Ga1 O8 Ru1 Sr4 (Cmmm, orthorhombic), neutral Sr monovacancy (site 1 of 2), periodic cell with 28 atoms by GGA-PBEsol (remark: not the ground state) -> calculated widest gap near the Fermi level 1.649 eV, calculated gap between filled and empty levels 0.000 eV